Simulation summary

Formula, Space group, Theory, Result
LiLaTh2N4, Cmcm, r2SCAN, "electrons per atom (filled shells, La 5d) 1.5; band centre from the valence band top (filled shells, La 5d) -1.98 eV; electrons per atom (filled shells, La 4f) 0.2; band centre from the valence band top (filled shells, La 4f) -1.46 eV; electrons per atom (filled shells, Th 6d) 1.8; band centre from the valence band top (filled shells, Th 6d) -2.35 eV"
Hf5TaSi4, P4/m, r2SCAN, "electrons per atom (filled shells, Hf 5d) 3.2; band centre from the Fermi level (filled shells, Hf 5d) -2.18 eV; electrons per atom (filled shells, Ta 5d) 4.1; band centre from the Fermi level (filled shells, Ta 5d) -1.76 eV; electrons per atom (filled shells, Si 3p) 2.9; band centre from the Fermi level (filled shells, Si 3p) -3.42 eV"
LaYIn3, Cmcm, r2SCAN, "electrons per atom (filled shells, In 5s) 1.1; band centre from the Fermi level (filled shells, In 5s) -5.99 eV; electrons per atom (filled shells, In 5p) 2.1; band centre from the Fermi level (filled shells, In 5p) -2.35 eV"
NaPb2PuBr8, P-1, r2SCAN+U, "electrons per atom (filled shells, Br 4p) 5.4; band centre from the valence band top (filled shells, Br 4p) -1.83 eV"
Sr6Ir(CN2)2N3, P21212, r2SCAN, "electrons per atom (filled shells, Ir 5d) 7.7; band centre from the valence band top (filled shells, Ir 5d) -2.43 eV; electrons per atom (filled shells, C 2p) 2.0; band centre from the valence band top (filled shells, C 2p) -7.28 eV; electrons per atom (filled shells, N 2p) 4.3; band centre from the valence band top (filled shells, N 2p) -3.82 eV"
Sr2Zn7, R-3m, r2SCAN, "electrons per atom (filled shells, Zn 3d) 10; band centre from the Fermi level (filled shells, Zn 3d) -7.42 eV"
La2RhAl7, P-4m2, r2SCAN, "electrons per atom (filled shells, Al 3p) 2.1; band centre from the Fermi level (filled shells, Al 3p) -3.13 eV"
CaEu2SbO6, P21/c, r2SCAN, "electrons per atom (filled shells, Eu 5d) 1.0; band centre from the Fermi level (filled shells, Eu 5d) -4.27 eV; electrons per atom (filled shells, Eu 4f) 6.4; band centre from the Fermi level (filled shells, Eu 4f) -0.70 eV; electrons per atom (filled shells, Sb 5s) 0.6; band centre from the Fermi level (filled shells, Sb 5s) -9.32 eV"
KCaTbBr6, P-31c, r2SCAN+rVV10, "electrons per atom (filled shells, K 3p) 6.0; band centre from the valence band top (filled shells, K 3p) -11.58 eV; electrons per atom (filled shells, Tb 5d) 1.7; electrons per atom (filled shells, Br 4p) 5.6; band centre from the valence band top (filled shells, Br 4p) -1.03 eV"
La6Ga2Al, Immm, r2SCAN, "electrons per atom (filled shells, La 5d) 2.1; band centre from the Fermi level (filled shells, La 5d) -1.14 eV; electrons per atom (filled shells, La 4f) 0.1; band centre from the Fermi level (filled shells, La 4f) -0.73 eV; electrons per atom (filled shells, Ga 4s) 1.1; band centre from the Fermi level (filled shells, Ga 4s) -5.74 eV"
SmCuP2, I4/mmm, r2SCAN, "electrons per atom (filled shells, Sm 5d) 2.2; electrons per atom (filled shells, Cu 3d) 9.7; band centre from the Fermi level (filled shells, Cu 3d) -3.29 eV; electrons per atom (filled shells, P 3p) 3.7; band centre from the Fermi level (filled shells, P 3p) -3.30 eV"
Cs4La3PaS8, R-3m, r2SCAN+rVV10, "electrons per atom (filled shells, Pa 5f) 1.9; band centre from the Fermi level (filled shells, Pa 5f) -1.57 eV; electrons per atom (filled shells, S 3p) 4.8; band centre from the Fermi level (filled shells, S 3p) -3.97 eV"